formula & symmetry & case & observed & method & result \\
\hline
Co$_3$Mn$_2$ & R$\bar{3}$m & - & - & r²SCAN & density 7.97 g/cm3; E$_{compound}$ − E$_{competing}$ phases 45 meV per atom; cohesive energy of the solid 4.25 eV/atom; electronic density of states at the Fermi level N(E$_F$) 0.41 per eV per atom \\
NbP$_2$Se$_7$ & C2/m & - & - & r2SCAN+rVV10 & density 4.43 g/cm3; E$_{compound}$ − E$_{competing}$ phases -3 meV per atom; cohesive energy of the solid 3.64 eV/atom \\
Br$_6$GaHo & P2/c & nonmagnetic calculation & - & r2SCAN+rVV10 & density 4.56 g/cm3 \\
Li$_2$Se$_8$Ti$_5$ & Cm & - & - & r²SCAN & density 5.04 g/cm3; E$_{compound}$ − E$_{competing}$ phases 48 meV per atom; cohesive energy of the solid 4.47 eV/atom; electronic density of states at the Fermi level N(E$_F$) 0.22 per eV per atom \\
Na2BeO2 & I-42d & - & - & r²SCAN & density 2.99 g/cm3; E$_{compound}$ − E$_{competing}$ phases 169 meV per atom; cohesive energy of the solid 4.23 eV/atom \\
potassium manganate(VII) & Pnma & - & density 2.7 g/cm³ (given as specific gravity), cohesive energy 2203.8 kJ/mol (298 K) & r²SCAN & density 2.79 g/cm3; cohesive energy of the solid 4.13 eV/atom \\
Cd$_3$S$_2$Se & Fdd2 & - & - & r2SCAN+rVV10 & density 5.09 g/cm3; E$_{compound}$ − E$_{competing}$ phases 5 meV per atom; cohesive energy of the solid 2.90 eV/atom \\
C$_2$Cr$_2$V & Cmcm & - & - & r²SCAN & density 6.18 g/cm3; E$_{compound}$ − E$_{competing}$ phases 78 meV per atom; electronic density of states at the Fermi level N(E$_F$) 0.60 per eV per atom \\